compound  system  method  remark  result
amorphous indium gallium zinc oxide with an atomic ratio of In:Ga:Zn = 3:2:1  In atom (neighbours O at 2.03, 2.07, 2.11 and 2.17 Å; nearest metal Ga at 3.24 Å; 4.17 Å from the defect) at an O vacancy (charge +1; the missing O was bonded to 1 In, 2 Ga and 1 Zn; nearest metals In at 2.0 Å, Ga at 2.0 Å, Zn at 2.5 Å, Ga at 2.5 Å and Ga at 3.5 Å)  DFT-r2SCAN  not checked against measurements; a learned potential made the glass; this method's Ga and In couplings were 30 to 70% too small in two measured radicals; the isotropic part lacks core polarization; this form is never the stable one in HSE06  isotropic ¹¹⁵In hyperfine coupling -36.4 MHz; principal ¹¹⁵In hyperfine value (smallest in size) -34.8 MHz; principal ¹¹⁵In hyperfine value (middle in size) -36.5 MHz; principal ¹¹⁵In hyperfine value (largest in size) -37.8 MHz
Zn in place of Ga at the 180° domain wall on (10-10) in wurtzite GaN  the zigzag inversion boundary IDB*, charge -1, one defect per 99 Å² of wall, wall moving held flat  HSE06 on r2SCAN+rVV10 geometries  not checked against measurements; uncorrected for its images' field, which can attract the wall  barrier for the wall to step through the defect (easier direction) 3.404 eV; barrier for the wall to step through the defect (harder direction) 3.592 eV; highest overall climb for the wall to pass the defect (easier direction) 3.558 eV; highest overall climb for the wall to pass the defect (harder direction) 3.592 eV